First-principles data

C on O's site near the interface of amorphous SiO2 on amorphous InGaZnO4 (model 2), 2.0 Å into the amorphous InGaZnO4 from interface 1 | HISS (remark: one site in one model; the glass itself may hold the carrier; includes a wider rearrangement of the stack; the same calculation in HSE06 missed its lab check) | (+1/0) charge transition level above the VBM of amorphous InGaZnO₄: 3.41 eV
N_O near the a-Al₂O₃/a-InGaZnO₄ interface, distance from interface 1 into the amorphous InGaZnO₄: 0.2 Å | DFT (r2SCAN) (remark: one site in one model; a metastable level in HSE06; the glass itself may hold the carrier; the same calculation in HSE06 missed its lab check) | (+1/0) charge transition level above the VBM of amorphous InGaZnO₄: 0.92 eV | (0/-1) charge transition level above the VBM of amorphous InGaZnO₄: 1.37 eV
V_O near the a-HfO₂/a-InGaZnO₄ interface, distance from interface 1 into the amorphous InGaZnO₄: 1.0 Å | HISS (remark: one site in one model; one charge is only metastable; the glass itself may hold the carrier; includes a wider rearrangement of the stack; a lower structure may be missing; the same calculation in HSE06 missed its lab check) | (+2/0) charge transition level above the VBM of amorphous InGaZnO₄: 4.20 eV